At the r²SCAN level, tetragonal La2ZrRh4As3 (P-4m2) shows a number of 5d electrons per lanthanum atom in filled states of 2.2, a centroid of the occupied La 5d PDOS (EF = 0) of -2.68 eV, a number of 4f electrons per lanthanum atom in filled states of 0.2, a centroid of the occupied La 4f PDOS (EF = 0) of -2.01 eV, a number of 4d electrons per zirconium atom in filled states of 3.0 and a centroid of the occupied Zr 4d PDOS (EF = 0) of -2.77 eV. According to r²SCAN, HfNb3Ga2C2 (P3m1) (remark: metallic, and in good metals electrons carry most of the heat) has a bulk/shear modulus ratio of 1.60, a speed of sound (longitudinal) of 6.16 km s⁻¹, a transverse elastic wave velocity vt of 3.60 km s⁻¹, a mean acoustic wave velocity of 3.99 km s⁻¹, a ΘD of 483 K and a theoretical minimum κL of 1.2 W/mK. At the r²SCAN level, monoclinic Ni3Pt2 (Pm) shows a nearest-neighbour Ni–Ni distance of 2.46 Å and a dNN(Ni–Pt) of 2.53 Å. At the r²SCAN level, DyMgSn (I4/mmm) shows a mean atoms-in-molecules (AIM) basin volume for Dy of 20.0 Å³, a mean atoms-in-molecules (AIM) basin volume for Mg of 10.5 Å³ and a mean atoms-in-molecules (AIM) basin volume for Sn of 45.2 Å³. At the r2SCAN+rVV10 level, TlCuPuSe3 (Cmcm) shows a principal EFG component Vzz at the Tl site of 3.19 ×10²¹ V/m², an EFG asymmetry parameter η at the Tl site of 0.11, a principal EFG component Vzz at the Cu site of -0.49 ×10²¹ V/m², an EFG asymmetry parameter η at the Cu site of 0.95, a magnitude of CQ(Cu) of 2.60 MHz and a max. NQR freq. (Cu) of 1.48 MHz. According to r2SCAN+rVV10, La2AgGaTe5 (Cmc21) has a DOS effective mass md* of the conduction band of 0.66 m_0, an effective density of states for electrons at T = 300 K of 1.3e+19 cm⁻³, an energy distance from the lowest conduction band to the next of 0.20 eV, a hole effective mass of 0.96 m_0, a mdh* of 1.5 m_0 and a VB effective density of states at 300 K of 4.6e+19 cm⁻³. According to r2SCAN+U, rhombohedral NiFeO3 (R3) has a cell volume per atom of 9.7 Å^3/atom. At the r²SCAN level, tetragonal silver bismuth disulfide (I4_1/amd) shows a dNN(Ag–S) of 2.79 Å and a dNN(Bi–S) of 2.79 Å. According to r2SCAN+rVV10, C10H12ClNO3 (P21) has a formation energy from the elements of -0.27 eV atom⁻¹. According to r2SCAN+U, orthorhombic K2UCl5 (Pnma) has a saturation magnetisation μ_0M_s of 0.15 T. At the r²SCAN level, orthorhombic SrNi4P2 (Cmmm) shows a N_4d(EF) of Sr in states/(eV·Sr atom) of 0.30, a N_3d(EF) of Ni in states/(eV·Ni atom) of 0.96 and a N_3p(EF) of P in states/(eV·P atom) of 0.53. At the r²SCAN level, tetragonal ordered Mg2.5Zn0.5Au2 (P4/mmm) shows an absorption cross section per particle volume (C_abs/V) for a small sphere immersed in water, 400 to 700 nm of 6.6 μm²/μm³ and an absorption cross section per particle volume (C_abs/V) for a small sphere immersed in water, 700 to 1350 nm of 1.7 μm²/μm³.